Calculated properties

[DFT-PBE] gamma-brass Zn8Cu5, (001) in-plane biaxial strain of +1%, no out-of-plane cell relaxation: ⟨dNN⟩ = 2.562 Å, minimum first-shell distance around Cu = 2.552 Å, largest Cu–ligand distance in the first coordination shell = 2.856 Å
[DFT-PBE] double perovskite Ba2YBiO6 (Fm-3m), on the lattice of Ba2YNbO6: ⟨dNN⟩ = 2.274 Å, avg. NN distance at the Bi site (6 neighbors) = 2.079 Å
[DFT-PBEsol] ZnPtIn (Imma), +2.4% uniaxial deformation along [001], cell otherwise fixed: ⟨dNN⟩ = 2.748 Å, minimum first-shell distance around Pt = 2.624 Å, largest Pt–ligand distance in the first coordination shell = 3.077 Å
[DFT-PBEsol] AgCrHfS4 (P2/m), +1.6% uniaxial strain along [100], other dimensions held: ⟨dNN⟩ = 2.465 Å, minimum first-shell distance around Hf = 2.514 Å, largest Hf–ligand distance in the first coordination shell = 2.523 Å
[DFT-PBE] In6P5As (C222), (001) in-plane biaxial strain of -2.4%, no out-of-plane cell relaxation: ⟨dNN⟩ = 2.547 Å, minimum first-shell distance around In = 2.540 Å, largest In–ligand distance in the first coordination shell = 2.609 Å
[DFT-PBEsol] Co3Ni3P2As4 (Cm), +1.6% biaxial strain in the (010) plane, other dimensions held: ⟨dNN⟩ = 2.252 Å, minimum first-shell distance around As = 2.269 Å, largest As–ligand distance in the first coordination shell = 2.483 Å
[DFT-PBE] Ti2BiKO6 (Pmm2), at the lattice parameters of KBiZr2O6: ⟨dNN⟩ = 2.054 Å, avg. NN distance at the Ti site (6 neighbors) = 2.129 Å
[DFT-PBE] thallous iodide (TlI), isolated sheet, +1% in-plane biaxial strain: ⟨dNN⟩ = 3.324 Å, thickness between the outermost atoms = 3.326 Å, minimum first-shell distance around Tl = 3.324 Å, largest Tl–ligand distance in the first coordination shell = 3.577 Å
[DFT (LDA)] Ni2Hf3Si3 (Cmcm), (001) in-plane biaxial strain of +1.5%, no out-of-plane cell relaxation: ⟨dNN⟩ = 2.439 Å, minimum first-shell distance around Si = 2.269 Å, largest Si–ligand distance in the first coordination shell = 2.820 Å
[DFT-PBE] ScIn3O6 (P-3m1), +1.6% uniaxial strain along [11-20], other dimensions held: ⟨dNN⟩ = 2.150 Å, minimum first-shell distance around O = 2.063 Å, largest O–ligand distance in the first coordination shell = 2.300 Å
[DFT-PBE] Ga6AsN5 (P31m), +1.6% biaxial strain in the (0001) plane, other dimensions held: ⟨dNN⟩ = 2.035 Å, minimum first-shell distance around N = 1.977 Å, largest N–ligand distance in the first coordination shell = 2.105 Å
[DFT-r2SCAN] PtMn3O (P-4m2), at the lattice parameters of Mn3PtN: ⟨dNN⟩ = 2.136 Å, avg. NN distance at the O site (6 neighbors) = 1.987 Å
[DFT-PBEsol] ordered HfGe0.5Si0.5Te (P-4m2), (001) in-plane biaxial strain of +3%, no out-of-plane cell relaxation: ⟨dNN⟩ = 2.828 Å, minimum first-shell distance around Si = 2.696 Å, largest Si–ligand distance in the first coordination shell = 2.831 Å
[rVV10] WTaO4 (P-6m2), (0001) in-plane biaxial strain of +1.5%, no out-of-plane cell relaxation: ⟨dNN⟩ = 2.096 Å, minimum first-shell distance around W = 2.100 Å, largest W–ligand distance in the first coordination shell = 2.100 Å
[DFT-PBE] W2N (P-31m), +2% biaxial strain in the (0001) plane, other dimensions held: ⟨dNN⟩ = 2.107 Å, minimum first-shell distance around W = 2.093 Å, largest W–ligand distance in the first coordination shell = 2.156 Å
[DFT-PBE] sodium manganese(III) oxide (NaMnO2) (C2/m), at the lattice parameters of NaNiO2: ⟨dNN⟩ = 2.026 Å, avg. NN distance at the Mn site (4 neighbors) = 1.935 Å